RPBE ΔSCF on r2SCAN+rVV10 geometries predicts that a C atom (bonded to 3 H and C; one of 2 alike) of intact adsorbed iPrOH on pristine Al(111) (coverage 0.91 × 10¹⁴ cm⁻²) (remark: not checked against measurements; the hole is probably overscreened in this small cell; a charge-transfer final state, so the main line may lie higher) has a core-level C 1s binding-energy shift (relative to C bonded to 3 H and C in gaseous iPrOH, a mean over 2 such atoms, after adding the adsorbate-free surface's work function) of -0.49 eV.